DFT results

Compound	Space group	Case	Theory	Volume [Å³ per atom]
In4SiO8	C2/m	at 4 GPa	PET-OMAD-S (machine-learned potential)	12.3